compound	symmetry	functional	result
La2Au3Zn4Al	P-4m2	r²SCAN	ΔH_f -0.6 eV atom⁻¹
tetragonal Rb2NbBr2Cl4	#139	r2SCAN+rVV10	effective mass of electrons in the (001) plane 2.7 m₀; conduction-band effective mass along c 1.5 m₀
CaB9N	R-3m	r²SCAN	ΔH_f -0.6 eV atom⁻¹
tetragonal Ba2SrGe2	#127	r²SCAN	net spin moment 0.0 μB per atom